DFT results

crystal & symmetry & system & theory & remark & result \\
\hline
copper manganese arsenide & Pnma, No. 62 & Li interstitial & DFT-r2SCAN & may include the filling of a band & voltage for inserting one lithium atom -1.04 V \\
Mo$_8$Ga$_{41}$ & R$\bar{3}$, No. 148 & Li interstitial & DFT-r2SCAN & with one Ga atom pushed out of its site & voltage for inserting one lithium atom 0.28 V; partial atomic volume of a single added Li atom 18.1 Å3 \\